HSE gives Zn incorporated on the Ga sublattice in rhombohedral LaPt$_{4}$CuGa$_{2}$ in R-3m, no. 166 (1 in 8) a density of states within about 0.4 eV of the Fermi energy of 0.344 states/eV per atom.